Computed values

trigonal HgAl2C2 in P-3m1 by r2SCAN meta-GGA -> DOS within ~0.2 eV of EF 0.123 states/eV per atom